{"formula": "beta-Si3N4", "case": "Zn incorporated on the Si sublattice (Zn_Si)", "xc": "HSE", "remark": "further charges may be stable", "PL band width W(300 K) for electron capture by the -1 state [eV]": 0.68}
{"formula": "rock-salt PbTe", "sg": "Fm-3m", "case": "Pb on Te's site", "xc": "r2SCAN+rVV10 with HSE06 band edges", "PL band width W(300 K) for hole capture by the +3 state [eV]": 0.22}
{"formula": "Y3BiO7", "sg": "P-1", "case": "Cl incorporated on the O sublattice (Cl_O), on the 2i (0.07, 0.65, 0.62) site", "xc": "r2SCAN with HSE06 band edges", "remark": "further charges may be stable", "PL band width W(300 K) for hole capture by the -1 state [eV]": 0.51}
{"formula": "ZnGa2SiAs4", "sg": "I-42m", "case": "P incorporated on the Si sublattice (P_Si)", "xc": "r2SCAN with HSE06 band edges", "PL band width W(300 K) for hole capture by the 0 state [eV]": 0.23}